Calculated properties

- gas-phase ion-pair formation e⁻ + FeCpEt(CO)2 → FeCpEt(CO)⁻ (rearranged) + CO⁺ + e⁻: B2GP-PLYP-D3(BJ)//ωB97X-D3(BJ) (remark: not checked against measurements; the double hybrid and the other functionals disagree; spin-contaminated) reaction threshold energy from thermochemistry at 0 K 15.64 eV
- nickel monosilicide (Pnma), B hopping between interstitial positions, 2D migration within the (001) plane, highest saddle point, B with 2 Ni + 3 Si neighbours, host Si relaxed off-site: DFT (r2SCAN) (remark: rough, from a coarse k-mesh) relaxation volume ΔV_rel 9.0 Å^3
- a-InGaZnO (In:Ga:Zn = 2:1:3), Zn atom (bonded to 4 O at 1.92 to 2.06 Å), quenched, defect-free, sample ID 7: r2SCAN with semicore states (remark: such values missed their lab check; a learned potential made the glass) ⁶⁷Zn C_Q 25.3 MHz
- reaction MoO2(acac)2* → MoO(acac)2* + O* on Mo(110) precovered with 5.7 CH3 per nm², 1.75 nm² cell, acac: acetylacetonate: harmonic transition-state theory on RPBE//rev-vdW-DF2 (remark: no saddle, and the path may rise further; may be too fast, as any rise to the separated fragments isn't counted) log10(kf/s⁻¹) at 200 °C 8.7, log10(kf/s⁻¹) at 300 °C 9.4, log10(kf/s⁻¹) at 400 °C 9.9, log10 of the reactive sticking coefficient at 300 °C, neglecting site blocking by the layer -11.6
- beta-gallium oxide, Ir_Ga, charge +1, spin 1/2, on the Ga site with 6 O at a mean 2.00 Å, about Cs symmetry, nucleus: O with 2 Ga at 1.88 Å and 1 Ir at 1.95 Å, 1.95 Å from the atom with the most spin: hybrid DFT (HSE06) ¹⁷O isotropic hyperfine coupling constant -14.9 MHz, uniaxial hyperfine constant b of the oxygen-17 nucleus (A∥ = a + 2b) -22.1 MHz, nuclear quadrupole coupling constant of ¹⁷O 5.22 MHz, η_EFG 0.73, spin-up minus spin-down electron count in the atom's Voronoi cell 0.129 electrons, PAW-sphere s spin population of the atom 0.003 electrons
- gallium arsenide, Au_Ga, total magnetic moment 2 μB for q = 0 and 1 μB for q = -1: DFT (r2SCAN) (remark: the spin is unsure; such values missed their lab check) spectral width of the emission at T = 0 K (e⁻ capture, initial q = 0) 0.09 eV, free-to-bound emission linewidth at 0 K (hole capture in charge state -1) 0.08 eV
- the reaction Al(C2H5)2(EtCp)* → Al(C2H5)2* + (EtCp)* on Al-terminated Ni2Al3(10-11): harmonic transition-state theory on rev-vdW-DF2 (remark: this method missed its lab check on barriers) log10 kb (s⁻¹ per site, unit coverages) at 300 °C 8.7, reactive sticking coefficient at 300 °C (log10) 0.0
- HZO (P1̄), Alᵢ, ordered alloy: DD-RSH-CAM (remark: a lower state may be missing; a further charge may be stable; this method missed its lab check) maximum stable charge state 3 e, lowest value of q among the stable charge states -1 e
- α-cristobalite SiO2(101) with 4.9 single silanols per nm², band of the Si-O stretch of OH bonded to Si (mixed with the motion of the slab's own bonds; bend of OH bonded to Si; the higher in wavenumber of 2 such; 3 modes per cell) at the reacting site before the step O-SiMe3* + [AlMe2(OiPr)]2 → O-Al2Me3(OiPr)2* + SiMe4 (earlier: SiMe3(NMe2) binds at O-H and loses NMe2 as HNMe2), 1.6 nm² cell: r2SCAN+rVV10 (remark: such values missed their lab check in r2SCAN+rVV10) ν̃_harm of the band's lowest-wavenumber component 951 cm^-1, highest harmonic frequency in the band 979 cm^-1, vibrational wavenumber (harmonic, probing field normal to the surface) 967 cm^-1, harmonic frequency for in-plane polarization 961 cm^-1
- sapphire (alumina), Oᵢ-Hf_Al pair, charge 0, spin 1/2, about C1 symmetry, nucleus: Al with 6 O at 1.83 to 2.03 Å, 1.91 Å from the atom with the most spin: PBEsol on HSE06 geometries (remark: this charge is never the stable one) ²⁷Al quadrupolar coupling constant 4.70 MHz, spin-up minus spin-down electron count in the atom's Voronoi cell -0.003 electrons
- silicon, Ge_Si-Au_Si pair, charge +1, spin 1, about Cs symmetry, nucleus: Si with 4 Si at 2.35 to 2.36 Å, 5.87 Å from the atom with the most spin: r2SCAN on HSE06 geometries (remark: the ground state is unsure; the isotropic part lacks core polarization) isotropic hyperfine constant a(²⁹Si) -8.22 MHz, ²⁹Si anisotropic hyperfine parameter b (with A∥ = a + 2b) -1.89 MHz
- wurtzite beryllium oxide, Sᵢ, most stable configuration on the diffusion path: DFT (PBEsol) (remark: a rival form or path lies close; not checked against measurements) relaxation volume in charge state +2 with the Fermi level at the valence band maximum 20.0 Å^3, Ω_rel for q = +2 with EF at the conduction-band minimum 35.4 Å^3